Computed values

compound  symmetry  case  method  remark  segregation energy per Mo atom from the bulk to the relaxed fracture surface (negative for an embrittler) [eV]  relative change in relaxed work of separation with respect to the pure crystal [%]  ideal work of separation to form two relaxed surfaces [J/m^2]
TaN  P$\bar{6}$m2  cleavage along a (10$\bar{1}$0) plane doped with Mo at Ta sites, WC-type lattice, Mo density 2.95 nm⁻² or 1 in 4 primitive plane cells, charge-neutral cell, cut between atomic layers 1.70 Å apart, exposing N on one side and Ta on the other  DFT (r2SCAN)  not checked against measurements; r2SCAN probably overstates the clean faces' magnetism; the clean faces are a reconstruction, which may need heat to form  -0.02  -0.2  4.16